Calculations on interstitial H in rutile SnO2 (space group P42/mnm) (charge +1) with r²SCAN (remark: such values missed their lab check, which had only other elements) yield an initial-state Sn 3d core-level binding energy shift relative to the pristine crystal for an atom 2.4 Å from the defect center of 0.56 eV, an average change in tin 3d binding energy from its perfect-crystal value for 2 atoms 2.6 Å from the defect center (initial-state approximation) of 0.63 eV, an initial-state Sn 3d core-level binding energy shift relative to the pristine crystal for an atom 2.7 Å from the defect center of 0.37 eV and an average change in tin 3d binding energy from its perfect-crystal value for 2 atoms 3.3 Å from the defect center (initial-state approximation) of 0.31 eV.